DFT results

Task: estimate the ωB97M-V/SMD//B3LYP-D4 result for the Hf–O bond-breaking step in the wet etching of HfO2 (modeled by the Hf(OH)3-OHf(OH)3 cluster) by aqueous HO2⁻ with retention of the etchant's O–O bond (3 further explicit waters, etchant at 1 mol/L, a path on which the metal first binds the new group) (remark: this method missed its lab check; in ωB97M-V/SMD it lies below a neighboring minimum, so is no barrier from that side; includes the metal's uptake of water; the metal may hold too few waters; forms with a further bridge, which can be much lower, were left out).
Answer: ΔG(separated reactants → H-transfer TS3) at 25 °C -157.9 kJ/mol

Task: estimate the ωB97M-V/SMD//B3LYP-D4 result for the Ti-O bond-breaking reaction in wet etching of Ti silicate by aqueous H3PO4 (cluster model Ti(OSiH3)2(OH)-OSiH3) (3 further explicit waters, etchant at 1 mol/L, a path on which the metal first binds the new group) (remark: this method missed its lab check; no saddle was found, so a constrained structure stands in for it; includes the metal's uptake of water; the metal may hold too few waters; forms with a further bridge, which can be much lower, were left out).
Answer: ΔG‡ for Ti-O bond cleavage via TS3 measured from the separated reactants at 25 °C 24.5 kJ/mol